Simulation summary

## a 3-atom Pt cluster on bare Si(100), with buckled dimers (p(2×2)), lowest form found, including any reaction with the surface
rev-vdW-DF2 results
remark: the same calculation in r2SCAN+rVV10 missed its lab check; it reacts with the surface, and a lower structure may well be missing
ΔE per atom relative to bulk metal: -0.43 eV